DFT (r2SCAN) run on interstitial B at the Σ5 (310)[001] symmetric tilt grain boundary in bcc Mo, one B atom per 0.31 nm² of boundary, pulled along its normal at 0 K with the lateral lattice held, 52-site bicrystal 5.2 Å across at its narrowest with boundaries 13 Å apart, strain counted from the clean bicrystal's length (remark: not fully relaxed) finished: centre-to-nearest-nucleus radius of the biggest void at 18% elongation = 3.2 angstrom, largest lateral slip between neighbouring atoms (at 18% strain) = 1.9 Å
DFT (r2SCAN) run on bcc W Σ9(114)[1-10] symmetric tilt grain boundary containing interstitial C, one C atom per 0.21 nm² of boundary, pulled along its normal at 0 K with the lateral lattice held, 34-site bicrystal 4.5 Å across at its narrowest with boundaries 13 Å apart, strain counted from the clean bicrystal's length (remark: not fully relaxed) finished: centre-to-nearest-nucleus radius of the biggest void at 18% elongation = 3.0 angstrom, largest lateral slip between neighbouring atoms (at 18% strain) = 1.1 Å